At the r2SCAN meta-GGA level, Mn1 Nb1 O6 Sr2 in C2/m, No. 12 shows a total magnetic moment per atom of 0.00 Bohr magnetons per atom.
According to r2SCAN+rVV10, Cl4 O4 Pb1 U2 in P21/m, No. 11 (remark: the magnetic order is undecided) has a total magnetic moment per atom of 0.00 Bohr magnetons per atom.
At the r2SCAN+U level, H1 Mn2 O4 in Pm, No. 6 (remark: the magnetic order is undecided) shows a total magnetic moment per atom of 1.00 Bohr magnetons per atom.
According to r2SCAN meta-GGA, Al1 Hf5 Sn2 in I4/mcm, No. 140 has a total magnetic moment per atom of 0.00 Bohr magnetons per atom.
According to DFT (PBE), Ir2 Lu5 S2 Y2 in Imm2, No. 44 has a total magnetic moment per atom of 0.00 Bohr magnetons per atom.
At the r2SCAN meta-GGA level, B2 Ce1 Re3 in P6/mmm, No. 191 shows a total magnetic moment per atom of 0.00 Bohr magnetons per atom.
According to r2SCAN0, Ba1 Cl3 Cs1 in I4/mcm, No. 140 has a total magnetic moment per atom of 0.00 Bohr magnetons per atom.
According to r2SCAN meta-GGA, Ru1 Sn1 Te1 in Pmn21, No. 31 has a total magnetic moment per atom of 0.00 Bohr magnetons per atom.
According to r2SCAN+rVV10, Br5 Cs2 Sr1 Tl1 in P21/m, No. 11 has a total magnetic moment per atom of 0.00 Bohr magnetons per atom.
At the r2SCAN meta-GGA level, B8 Cr1 V1 in P2/m, No. 10 shows a total magnetic moment per atom of 0.00 Bohr magnetons per atom.
At the r2SCAN meta-GGA level, Ca2 Mn1 Ni1 Si2 in P4/nmm, No. 129 shows a total magnetic moment per atom of 0.00 Bohr magnetons per atom.
At the r2SCAN meta-GGA level, Na1 P2 Sc1 Se6 in R3, No. 146 shows a total magnetic moment per atom of 0.00 Bohr magnetons per atom.
According to r2SCAN meta-GGA, Ce1 Co1 In5 in P4/mmm, No. 123 has a total magnetic moment per atom of 0.00 Bohr magnetons per atom.
At the DFT (PBE) level, B2 Ca1 O6 Si1 in C2/c, No. 15 shows a total magnetic moment per atom of 0.00 Bohr magnetons per atom.
At the r2SCANh level, NaMgAlN2 in P2/m shows a total magnetic moment per atom of 0.00 Bohr magnetons per atom.
According to r2SCAN+rVV10, KAlSe2 in I4/mcm has a total magnetic moment per atom of 0.00 Bohr magnetons per atom.